Computed values

[DFT (r2SCAN)] CoPd6Zn5 in Immm: plasma frequency = 5.66 eV, rms Fermi velocity = 8.27 ×10⁵ m/s, resistivity times mean free path = 13.8 ×10⁻¹⁶ Ω m², lowest plasma frequency = 4.85 eV, highest plasma frequency = 6.85 eV, resistivity times mean free path along best axis = 9.64 ×10⁻¹⁶ Ω m²
[r²SCAN+rVV10] Ba2GaSbAs in P21/m: plasma frequency = 2.29 eV, rms Fermi velocity = 4.23 ×10⁵ m/s, resistivity times mean free path = 41.4 ×10⁻¹⁶ Ω m², lowest plasma frequency = 0.69 eV, highest plasma frequency = 3.67 eV, resistivity times mean free path along best axis = 16.5 ×10⁻¹⁶ Ω m²
[DFT (r2SCAN)] Ca2RuGe2 in C2/m: plasma frequency = 2.60 eV, rms Fermi velocity = 3.22 ×10⁵ m/s, resistivity times mean free path = 25.1 ×10⁻¹⁶ Ω m², lowest plasma frequency = 1.97 eV, highest plasma frequency = 3.23 eV, resistivity times mean free path along best axis = 17.2 ×10⁻¹⁶ Ω m²
[DFT (r2SCAN)] La2Pd3InSn4 in P-4m2: plasma frequency = 4.04 eV, rms Fermi velocity = 6.31 ×10⁵ m/s, resistivity times mean free path = 20.2 ×10⁻¹⁶ Ω m², lowest plasma frequency = 2.71 eV, highest plasma frequency = 4.56 eV, resistivity times mean free path along best axis = 16.2 ×10⁻¹⁶ Ω m²
[DFT (r2SCAN)] Ca5Al2Bi in I4/mcm: plasma frequency = 1.67 eV, rms Fermi velocity = 2.55 ×10⁵ m/s, resistivity times mean free path = 49.0 ×10⁻¹⁶ Ω m², lowest plasma frequency = 1.59 eV, highest plasma frequency = 1.71 eV, resistivity times mean free path along best axis = 46.2 ×10⁻¹⁶ Ω m²
[DFT (r2SCAN)] marcasite chromium diantimonide: plasma frequency = 1.43 eV, rms Fermi velocity = 2.70 ×10⁵ m/s, resistivity times mean free path = 76.4 ×10⁻¹⁶ Ω m², lowest plasma frequency = 0.88 eV, highest plasma frequency = 1.94 eV, resistivity times mean free path along best axis = 52.0 ×10⁻¹⁶ Ω m²
[DFT (r2SCAN)] Ba3Pt2Zn2 in Immm: plasma frequency = 3.05 eV, rms Fermi velocity = 4.06 ×10⁵ m/s, resistivity times mean free path = 23.7 ×10⁻¹⁶ Ω m², lowest plasma frequency = 2.48 eV, highest plasma frequency = 3.46 eV, resistivity times mean free path along best axis = 20.6 ×10⁻¹⁶ Ω m²
[DFT (r2SCAN)] InGa8Al2 in C2/m: plasma frequency = 6.59 eV, rms Fermi velocity = 10.1 ×10⁵ m/s, resistivity times mean free path = 12.1 ×10⁻¹⁶ Ω m², lowest plasma frequency = 6.42 eV, highest plasma frequency = 6.90 eV, resistivity times mean free path along best axis = 11.2 ×10⁻¹⁶ Ω m²
[DFT (r2SCAN)] Ti2RhAl in I4/mmm: plasma frequency = 2.23 eV, rms Fermi velocity = 2.43 ×10⁵ m/s, resistivity times mean free path = 25.3 ×10⁻¹⁶ Ω m², lowest plasma frequency = 1.52 eV, highest plasma frequency = 2.51 eV, resistivity times mean free path along best axis = 20.5 ×10⁻¹⁶ Ω m²
[DFT (r2SCAN)] ZrPtZn in Cmcm: plasma frequency = 4.26 eV, rms Fermi velocity = 4.65 ×10⁵ m/s, resistivity times mean free path = 13.9 ×10⁻¹⁶ Ω m², lowest plasma frequency = 4.11 eV, highest plasma frequency = 4.47 eV, resistivity times mean free path along best axis = 13.3 ×10⁻¹⁶ Ω m²
[DFT (r2SCAN)] Ag3F in Pmm2: plasma frequency = 5.67 eV, rms Fermi velocity = 10.8 ×10⁵ m/s, resistivity times mean free path = 17.1 ×10⁻¹⁶ Ω m², lowest plasma frequency = 2.31 eV, highest plasma frequency = 6.90 eV, resistivity times mean free path along best axis = 11.9 ×10⁻¹⁶ Ω m²
[DFT (r2SCAN)] Pd7SnBi2As2 in I4/mmm: plasma frequency = 4.35 eV, rms Fermi velocity = 6.95 ×10⁵ m/s, resistivity times mean free path = 19.5 ×10⁻¹⁶ Ω m², lowest plasma frequency = 1.59 eV, highest plasma frequency = 5.21 eV, resistivity times mean free path along best axis = 13.8 ×10⁻¹⁶ Ω m²
[DFT (r2SCAN)] SrPd2Ge2 in I4/mmm: plasma frequency = 5.31 eV, rms Fermi velocity = 6.35 ×10⁵ m/s, resistivity times mean free path = 11.5 ×10⁻¹⁶ Ω m², lowest plasma frequency = 5.25 eV, highest plasma frequency = 5.45 eV, resistivity times mean free path along best axis = 11.0 ×10⁻¹⁶ Ω m²
[DFT (r2SCAN)] Ca3Cu2In9 in Immm: plasma frequency = 4.26 eV, rms Fermi velocity = 7.45 ×10⁵ m/s, resistivity times mean free path = 21.0 ×10⁻¹⁶ Ω m², lowest plasma frequency = 3.66 eV, highest plasma frequency = 4.78 eV, resistivity times mean free path along best axis = 17.0 ×10⁻¹⁶ Ω m²
[DFT (r2SCAN)] La2Al3Sn in Pmm2: plasma frequency = 3.31 eV, rms Fermi velocity = 5.20 ×10⁵ m/s, resistivity times mean free path = 24.5 ×10⁻¹⁶ Ω m², lowest plasma frequency = 2.88 eV, highest plasma frequency = 3.62 eV, resistivity times mean free path along best axis = 20.7 ×10⁻¹⁶ Ω m²
[DFT (r2SCAN)] Zr6NbZn in Fmmm: plasma frequency = 3.62 eV, rms Fermi velocity = 3.14 ×10⁵ m/s, resistivity times mean free path = 12.6 ×10⁻¹⁶ Ω m², lowest plasma frequency = 2.95 eV, highest plasma frequency = 4.29 eV, resistivity times mean free path along best axis = 9.24 ×10⁻¹⁶ Ω m²
[DFT (r2SCAN)] Fe5Zn4 in I4/mmm: plasma frequency = 5.52 eV, rms Fermi velocity = 5.19 ×10⁵ m/s, resistivity times mean free path = 10.9 ×10⁻¹⁶ Ω m², lowest plasma frequency = 5.47 eV, highest plasma frequency = 5.63 eV, resistivity times mean free path along best axis = 9.60 ×10⁻¹⁶ Ω m²
[DFT (r2SCAN)] MnIr6Al5 in Cmmm: plasma frequency = 4.16 eV, rms Fermi velocity = 8.23 ×10⁵ m/s, resistivity times mean free path = 25.4 ×10⁻¹⁶ Ω m², lowest plasma frequency = 3.96 eV, highest plasma frequency = 4.48 eV, resistivity times mean free path along best axis = 22.3 ×10⁻¹⁶ Ω m²
[r²SCAN+rVV10] Ba4Cu in Cmce: plasma frequency = 1.51 eV, rms Fermi velocity = 2.45 ×10⁵ m/s, resistivity times mean free path = 58.4 ×10⁻¹⁶ Ω m², lowest plasma frequency = 1.23 eV, highest plasma frequency = 1.88 eV, resistivity times mean free path along best axis = 42.1 ×10⁻¹⁶ Ω m²
[DFT (r2SCAN)] Cu2CoTi3S8 in R-3m: plasma frequency = 1.72 eV, rms Fermi velocity = 2.43 ×10⁵ m/s, resistivity times mean free path = 42.4 ×10⁻¹⁶ Ω m², lowest plasma frequency = 1.48 eV, highest plasma frequency = 2.13 eV, resistivity times mean free path along best axis = 29.4 ×10⁻¹⁶ Ω m²
[DFT (r2SCAN)] Y3Fe6Al2 in Im-3m: plasma frequency = 2.01 eV, rms Fermi velocity = 2.06 ×10⁵ m/s, resistivity times mean free path = 33.0 ×10⁻¹⁶ Ω m², spin polarisation of current = 56 %
[r²SCAN+U] NaPu4Cl10 in I4/m: plasma frequency = 0.34 eV, rms Fermi velocity = 0.36 ×10⁵ m/s, resistivity times mean free path = 165 ×10⁻¹⁶ Ω m², spin polarisation of current = 100 %
[DFT (r2SCAN)] Ag4Au3Sn2 in C2/m: plasma frequency = 6.20 eV, rms Fermi velocity = 10.1 ×10⁵ m/s, resistivity times mean free path = 13.6 ×10⁻¹⁶ Ω m², lowest plasma frequency = 5.59 eV, highest plasma frequency = 6.51 eV, resistivity times mean free path along best axis = 12.4 ×10⁻¹⁶ Ω m²
[DFT (r2SCAN)] Mg4IrPtGe2 in P-6m2: plasma frequency = 4.42 eV, rms Fermi velocity = 8.95 ×10⁵ m/s, resistivity times mean free path = 23.3 ×10⁻¹⁶ Ω m², lowest plasma frequency = 0.67 eV, highest plasma frequency = 5.39 eV, resistivity times mean free path along best axis = 15.7 ×10⁻¹⁶ Ω m²
[DFT (r2SCAN)] ScRuAl in Imma: plasma frequency = 3.99 eV, rms Fermi velocity = 4.64 ×10⁵ m/s, resistivity times mean free path = 15.5 ×10⁻¹⁶ Ω m², lowest plasma frequency = 2.98 eV, highest plasma frequency = 4.82 eV, resistivity times mean free path along best axis = 10.7 ×10⁻¹⁶ Ω m²
[DFT (r2SCAN)] Y2ScIr4Ga3 in P-4m2: plasma frequency = 3.55 eV, rms Fermi velocity = 4.04 ×10⁵ m/s, resistivity times mean free path = 16.6 ×10⁻¹⁶ Ω m², lowest plasma frequency = 3.15 eV, highest plasma frequency = 3.73 eV, resistivity times mean free path along best axis = 15.2 ×10⁻¹⁶ Ω m²
[r²SCAN+rVV10] La6RhP2S3 in C2/m: plasma frequency = 2.09 eV, rms Fermi velocity = 3.22 ×10⁵ m/s, resistivity times mean free path = 40.1 ×10⁻¹⁶ Ω m², lowest plasma frequency = 1.33 eV, highest plasma frequency = 2.68 eV, resistivity times mean free path along best axis = 24.1 ×10⁻¹⁶ Ω m²
[DFT (r2SCAN)] SrRhSn in C2/m: plasma frequency = 3.03 eV, rms Fermi velocity = 4.79 ×10⁵ m/s, resistivity times mean free path = 27.5 ×10⁻¹⁶ Ω m², lowest plasma frequency = 1.37 eV, highest plasma frequency = 4.66 eV, resistivity times mean free path along best axis = 12.5 ×10⁻¹⁶ Ω m²
[DFT (r2SCAN)] YPd2Zn4 in P4_2/mnm: plasma frequency = 5.23 eV, rms Fermi velocity = 7.22 ×10⁵ m/s, resistivity times mean free path = 13.6 ×10⁻¹⁶ Ω m², lowest plasma frequency = 4.68 eV, highest plasma frequency = 6.18 eV, resistivity times mean free path along best axis = 10.3 ×10⁻¹⁶ Ω m²
[DFT (r2SCAN)] RhCu4Zn in C2/m: plasma frequency = 5.34 eV, rms Fermi velocity = 6.03 ×10⁵ m/s, resistivity times mean free path = 11.1 ×10⁻¹⁶ Ω m², lowest plasma frequency = 4.85 eV, highest plasma frequency = 6.11 eV, resistivity times mean free path along best axis = 8.74 ×10⁻¹⁶ Ω m²
[DFT (r2SCAN)] CrNi4Zn3 in P4/mmm: plasma frequency = 2.96 eV, rms Fermi velocity = 2.66 ×10⁵ m/s, resistivity times mean free path = 18.4 ×10⁻¹⁶ Ω m², lowest plasma frequency = 2.93 eV, highest plasma frequency = 2.97 eV, resistivity times mean free path along best axis = 17.4 ×10⁻¹⁶ Ω m²
[DFT (r2SCAN)] Ni2RhPtGe2 in P4mm: plasma frequency = 3.69 eV, rms Fermi velocity = 4.20 ×10⁵ m/s, resistivity times mean free path = 16.1 ×10⁻¹⁶ Ω m², lowest plasma frequency = 3.56 eV, highest plasma frequency = 3.76 eV, resistivity times mean free path along best axis = 15.9 ×10⁻¹⁶ Ω m²